Q: What does r2SCAN+rVV10 give for the initially clean β-Si3N4(10-10) surface after adsorption of 3.0 HBr molecules per nm² (1.32 nm² surface cell) (remark: a rebuilt layer, which a real surface needn't reach; from a provisional projection)?
A: The average H–N ICOHP of added H bonded to 1 N is -8.59 eV and the mean ICOBI per H–N bond, added H with 1 N neighbours is 0.83.